First-principles data

Task: estimate the DFT (r2SCAN) result for AgNiSc<sub>3</sub> (Fmmm).
Answer: absorption of a small sphere in water (400 to 700 nm) 21 μm²/μm³ and absorption of a small sphere in water (700 to 1350 nm) 6.1 μm²/μm³

Task: estimate the DFT (r2SCAN) result for Y2Pd3Ga5 (Ibam).
Answer: absorption of a small sphere in water (400 to 700 nm) 18 μm²/μm³ and absorption of a small sphere in water (700 to 1350 nm) 5.5 μm²/μm³

Task: estimate the DFT (r2SCAN) result for TiRh6Al (P4/mmm).
Answer: absorption of a small sphere in water (400 to 700 nm) 8.6 μm²/μm³ and absorption of a small sphere in water (700 to 1350 nm) 2.6 μm²/μm³

Task: estimate the DFT (r2SCAN) result for Al<sub>4</sub>PdSr (Pmma).
Answer: absorption of a small sphere in water (400 to 700 nm) 10 μm²/μm³ and absorption of a small sphere in water (700 to 1350 nm) 3.3 μm²/μm³

Task: estimate the DFT (r2SCAN) result for Au<sub>3</sub>La<sub>4</sub>Rh (Pmm2).
Answer: absorption of a small sphere in water (400 to 700 nm) 22 μm²/μm³ and absorption of a small sphere in water (700 to 1350 nm) 7.1 μm²/μm³

Q: What does DFT (r2SCAN) give for Al<sub>9</sub>Ca<sub>3</sub>Ga<sub>2</sub> (Immm)?
A: The absorption of a small sphere in water (400 to 700 nm) is 9.3 μm²/μm³ and the absorption of a small sphere in water (700 to 1350 nm) is 3.8 μm²/μm³.

Q: What does DFT (r2SCAN) give for PdPtB (Fdd2)?
A: The absorption of a small sphere in water (400 to 700 nm) is 17 μm²/μm³ and the absorption of a small sphere in water (700 to 1350 nm) is 5.9 μm²/μm³.

Task: estimate the DFT (r2SCAN) result for CuFe<sub>2</sub>Pt<sub>3</sub> (P4/mmm).
Answer: absorption of a small sphere in water (400 to 700 nm) 12 μm²/μm³ and absorption of a small sphere in water (700 to 1350 nm) 4.8 μm²/μm³